Calculated properties

When boron interstitial in amorphous Ti₃₅Al₁₅N₅₀ (relaxed from the largest voids, mean over sites) is calculated with RPBE on r2SCAN geometries (remark: the same calculation in r2SCAN missed its lab check; a learned potential made the glass; the glass settled further at some sites; single hops understate the barrier to diffusion), the minimum single-hop barrier is 1.03 eV and the transition-state solution energy for the easiest hop, relative to bulk boron is 1.66 eV.

When indium interstitial in amorphous Ta₃₉Al₁₄N₄₇ (relaxed from the largest voids, mean over sites) is calculated with RPBE on r2SCAN geometries (remark: the same calculation in r2SCAN missed its lab check; a learned potential made the glass; other atoms move most in some hops; single hops understate the barrier to diffusion), the minimum single-hop barrier is 1.71 eV and the transition-state solution energy for the easiest hop, relative to bulk indium is 4.63 eV.

When platinum interstitial in amorphous Ir₄₅Ta₅₅ (relaxed from the largest voids, mean over sites) is calculated with PBEsol on r2SCAN geometries (remark: the same calculation in r2SCAN missed its lab check; a learned potential made the glass; single hops understate the barrier to diffusion), the minimum single-hop barrier is 1.41 eV.

When palladium interstitial in amorphous Mo₂C (relaxed from the largest voids, mean over sites) is calculated with RPBE on r2SCAN geometries (remark: the same calculation in r2SCAN missed its lab check; a learned potential made the glass; other atoms move most in some hops; some hops don't start from their lowest state; single hops understate the barrier to diffusion), the minimum single-hop barrier is 1.70 eV and the transition-state solution energy for the easiest hop, relative to bulk palladium is 3.17 eV.

We ran RPBE on r2SCAN geometries on zirconium interstitial in amorphous Ir₄₅Ta₅₅ (relaxed from the largest voids, mean over sites) (remark: the same calculation in r2SCAN missed its lab check; a learned potential made the glass; single hops understate the barrier to diffusion) and found that its minimum single-hop barrier is 1.43 eV.

When gallium interstitial in amorphous Pd₈₀Si₂₀ (relaxed from the largest voids, mean over sites) is calculated with DFT-r2SCAN (remark: this method missed its lab check; a learned potential made the glass; other atoms move most in some hops; single hops understate the barrier to diffusion), the minimum single-hop barrier is 0.80 eV.

When niobium interstitial in amorphous TiN (relaxed from the largest voids, mean over sites) is calculated with DFT-r2SCAN (remark: this method missed its lab check; a learned potential made the glass; the glass settled further at some sites; some hops don't start from their lowest state; single hops understate the barrier to diffusion), the minimum single-hop barrier is 2.36 eV and the transition-state solution energy for the easiest hop, relative to bulk niobium is 2.72 eV.

When lanthanum interstitial in amorphous W₃₉Si₂₃N₃₈ (relaxed from the largest voids, mean over sites) is calculated with PBEsol on r2SCAN geometries (remark: the same calculation in r2SCAN missed its lab check; a learned potential made the glass; the glass settled further at some sites; some hops end in hardly any well; single hops understate the barrier to diffusion), the minimum single-hop barrier is 3.65 eV.

When boron interstitial in amorphous Ru₅₀Ti₅₀ (relaxed from the largest voids, mean over sites) is calculated with PBEsol on r2SCAN geometries (remark: the same calculation in r2SCAN missed its lab check; a learned potential made the glass; single hops understate the barrier to diffusion), the minimum single-hop barrier is 0.89 eV.

We ran DFT-r2SCAN on hafnium interstitial in amorphous TaB₂ (relaxed from the largest voids, mean over sites) (remark: this method missed its lab check; a learned potential made the glass; other atoms move most in some hops; some hops don't start from their lowest state; the glass settled further at some sites; single hops understate the barrier to diffusion) and found that its minimum single-hop barrier is 3.17 eV and its transition-state solution energy for the easiest hop, relative to bulk hafnium is 2.72 eV.

When beryllium interstitial in amorphous Ti₃₇Al₂₇C₃₆ (relaxed from the largest voids, mean over sites) is calculated with PBEsol on r2SCAN geometries (remark: the same calculation in r2SCAN missed its lab check; a learned potential made the glass; the glass settled further at some sites; some hops end in hardly any well; single hops understate the barrier to diffusion), the minimum single-hop barrier is 0.95 eV and the transition-state solution energy for the easiest hop, relative to bulk beryllium is 0.93 eV.

When lithium interstitial in amorphous Mo₂C (relaxed from the largest voids, mean over sites) is calculated with RPBE on r2SCAN geometries (remark: the same calculation in r2SCAN missed its lab check; a learned potential made the glass; single hops understate the barrier to diffusion), the minimum single-hop barrier is 1.25 eV and the transition-state solution energy for the easiest hop, relative to bulk lithium is 1.87 eV.